First-principles data

Formula	Symmetry	System	Method	Remark	Result
ordered Hf0.6Ti0.4N(110) surface	I4/mmm, tetragonal	8.8 Å slab	HISS	doubtful	work function 1.83 eV
Zr2PdNiGe4	Pm	In substituting for Ge (next to 3 Ge, 2 Ni, 2 Pd and 2 Zr), 1 in 16	DFT (r2SCAN)	-	unit cell dimension a 5.505 Å; lattice parameter b 4.025 Å; lattice parameter c 6.187 Å; average distance from the dopant site to its 9 nearest neighbors 2.834 Å; volume change per atom 0.610 %